Simulation summary

DFT (r2SCAN) run on amorphous Ga-Zn-O with Ga:Zn = 2:1, Zn atom (bonded to 4 O; 3.18 Å from the defect) at an O vacancy holding one H (charge +1; as H on metal; the missing O was bonded to 2 Ga and 1 Zn; nearest metals Ga at 2.1 Å, Zn at 2.4 Å, Ga at 2.5 Å, Ga at 2.6 Å and Zn at 3.2 Å) (remark: not checked against measurements; a learned potential made the glass; without the cell's charged background, about 0.2 eV higher per unit of positive charge; with the core hole its sign may differ) finished: initial-state contribution to the Zn 1s binding energy shift from the average over Zn atoms in the defect-free film = -0.50 eV, initial-state ΔBE(Zn 1s) vs. the same atom without the defect = -0.06 eV
binary-encounter-Bethe (BEB) theory on G0W0 levels//ωB97X-D3(BJ) run on gaseous SiF2(OSiH3), name: difluoro(siloxo)silicon (remark: this method missed its lab check) finished: peak value of the total electron ionisation cross-section Q_ion = 10.0 Å²
DFT (r2SCAN) run on Cl-for-N substitution in the TiN(001)/a-HfO2/TiN(001) stack, outermost electrode layer at interface 1, site coordinated by 5 Ti, 8.6×10¹³ cm⁻² (remark: one site in one model) finished: shortest bond length of the Cl atom, to Ti = 2.410 Å, Q_Bader(Cl) = -0.82 e
PBE0-D3(BJ)//ωB97X-D3(BJ) run on reaction of RuCl2(CO)3 with N2H4 to form Ru(NH2NH)Cl(CO)3 and HCl in the gas phase (remark: the same calculation in ωB97M-V missed its lab check on activation energies) finished: TS enthalpy at 298 K relative to separated reactants (singlet pathway, step 1 of 2) = -35.5 kJ mol⁻¹
DFT (r2SCAN) run on amorphous In-Ga-O with In:Ga = 1:5, O atom (bonded to 1 In and 2 Ga; 3.18 Å from the defect) at an O vacancy (charge +2; the missing O was bonded to 2 In and 2 Ga; nearest metals Ga at 1.7 Å, Ga at 2.2 Å, In at 2.5 Å, In at 2.9 Å and Ga at 3.1 Å) (remark: such values missed their lab check; a learned potential made the glass; includes a lasting rearrangement of the glass) finished: ¹⁷O QCC (C_Q) = 6.34 MHz, quadrupolar asymmetry parameter η_Q = 0.10
r2SCAN on HSE06 geometries run on argutite (germanium oxide), substitutional F impurity at the O site adjacent to a substitutional N impurity at the O site, charge +1, spin 1/2, about C2v symmetry, nucleus: O with 3 Ge at 1.89 to 1.90 Å, 2.65 Å from the atom with the most spin, mean of 4 alike finished: quadrupolar coupling constant χ of oxygen-17 = 7.69 MHz, integrated spin magnetization in the atom's Voronoi volume = 0.023 electrons
r2SCAN+rVV10//rev-vdW-DF2 run on CH3CH2OH* dissociation into CH2CH2OH* + H* on the Rh(111) surface at an acac coverage of 1.9 nm⁻², 1.57 nm² cell, acac: acetylacetonate (remark: the same calculation in rev-vdW-DF2 missed its lab check on clean surfaces' barriers; the slab's lower magnetic state isn't used; the clean surface's cell may differ in width) finished: transition-state energy relative to that on the clean surface, both referenced to the gas phase = -0.08 eV
RPBE//rev-vdW-DF2 run on reaction Al(N(CH3)2)(Me-amd)* → Al(N(CH3)2)* + Me-amd* on Al/Cu-terminated θ-CuAl2(101), Me-amd: N,N'-dimethylacetamidinate (remark: this method puts whole depositions too far uphill) finished: ΔE_r (each adsorbed species calculated separately) = 0.62 eV
r2SCAN+rVV10 run on α-cristobalite SiO2(101) with 4.9 single silanols per nm², reaction O-WCl4* + H2O2 → O-WCl3(OOH)* + HCl (co-reactant's ligand exchange; following O-H* + WCl5 → O-WCl4* + HCl; the grafted W is bonded to one O and one OH of the surface), 1.63 nm² cell (remark: this method missed its lab check on barriers; a lower path may exist; the saddle may be that of another motion) finished: activation energy from the adsorbed state = 1.12 eV, saddle-point energy relative to the separated reactants = -0.15 eV, reverse barrier from an intermediate = 0.24 eV, overall barrier height, largest energy difference between any state and a later, higher one, counting desorption = 1.21 eV
r2SCAN+rVV10 run on ferroelectric Pca2_1 Hf0.5Zr0.5O2(001) film sandwiched between N-terminated TiN(111) electrodes under short-circuit conditions, 8 cation planes thick, ordered alloy, rock-salt TiN strained to fit the film, abrupt single-domain model, polarization counted from cubic fluorite, with 1/2 O removed for each outermost cation at its top interface, polarized away from the top interface, at the interface that the polarization points toward (remark: not checked against measurements; the film reconstructed here) finished: density of atomic contacts across the interface between film-side Zr and electrode-side N = 7.6 per nm², min. contact length (film Zr to electrode N) = 2.28 Å, average Zr(film)–N(electrode) contact distance = 2.56 Å, density of atomic contacts across the interface between film-side Zr and electrode-side Ti = 11.4 per nm², min. contact length (film Zr to electrode Ti) = 3.11 Å, average Zr(film)–Ti(electrode) contact distance = 3.49 Å
RPBE run on isolated Mn(ads) at step B (triangular microfacet) of Ag(111) finished: adatom energy at the step bottom relative to the terrace = -0.485 eV
rev-vdW-DF2 run on reaction Al(CH3CH(CH2)CH3)3Cl* + ZrCl3* → Al(CH3CH(CH2)CH3)2Cl* + Zr(CH3CH(CH2)CH3)Cl3* on Al-terminated D023-ZrAl3(110) (remark: this method missed its lab check) finished: E_TS − E_IS, with the reactants adsorbed separately as the initial state = 0.63 eV